First-principles data

[DFT-r2SCAN] TiNi5Si in P4/mmm, No. 123: imaginary part of the dielectric constant due to interband transitions at 3 eV = 15, imaginary part of the dielectric constant due to interband transitions at 5 eV = 8.8
[r2SCAN+rVV10] Cs2Y2US6 in C2/m: m_e* = 30.00 mₑ
[DFT-r2SCAN] Ti2CuIn in I4/mmm, No. 139: Ti 3d orbital occupancy per atom = 2.9, titanium 3d band centre (filled states only, Fermi level at zero) = -1.37 eV, Cu 3d orbital occupancy per atom = 9.7, copper 3d band centre (filled states only, Fermi level at zero) = -3.50 eV, In 5s orbital occupancy per atom = 1.2, indium 5s band centre (filled states only, Fermi level at zero) = -6.56 eV
[r2SCAN+rVV10 shifted to the HSE06 gap] TeSe2 in R-3m, No. 166: long-wavelength refractive index = 4.66, ion-clamped dielectric constant = 21.7, refractive index at 589 nm = 5.53, optical birefringence (λ → ∞) = 0.473, double refraction for 589 nm light = 0.335, direct absorption onset at α = 1 μm⁻¹ = 0.85 eV
[r2SCAN+U] KTl2UCl6 in C2/m, No. 12: m_e* = 0.68 mₑ
[DFT-HSE06] Rh3Te2 in Ibam, No. 72: calculated E_gap = 0.0 eV
[r2SCAN+U+rVV10] MoBr3 in P6_3/mcm, No. 193: B/G = 2.30, speed of sound (longitudinal) = 2.19 km/s, shear wave velocity = 1.15 km/s, average sound velocity = 1.29 km/s, Debye temperature = 124 K, κ_min = 0.26 W/m-K
[DFT-r2SCAN] KEuP4O12 in P2_1/c, No. 14: mean Bader atomic volume of potassium = 21.3 Å3, mean Bader atomic volume of europium = 14.6 Å3, mean Bader atomic volume of phosphorus = 2.9 Å3, mean Bader atomic volume of oxygen = 16.0 Å3
[r2SCAN+rVV10] Rb3InP2 in P-1, No. 2: shear modulus μ = 9.0 GPa, Young's modulus = 23.2 GPa, Poisson's ratio ν = 0.29, theoretical density = 3.50 g/cm³, bulk modulus of elasticity = 18.0 GPa, universal anisotropy index A^U = 0.49
[DFT-r2SCAN] Cu2HgSnSeS3 in Cm, No. 8: B/G = 2.87, speed of sound (longitudinal) = 4.13 km/s, shear wave velocity = 2.01 km/s, average sound velocity = 2.26 km/s, Debye temperature = 240 K, κ_min = 0.58 W/m-K
[DFT-r2SCAN] TiCoRuGe in F-43m, No. 216: avg. Bader charge (Ti) = 1.39 e, avg. Bader charge (Co) = -0.23 e, avg. Bader charge (Ru) = -1.03 e, avg. Bader charge (Ge) = -0.13 e
[r2SCAN+rVV10] Y6BiSb2As3 in C2/m, No. 12: real relative permittivity (n² − k²) at 633 nm = 7.6, ε_2 at 633 nm = 11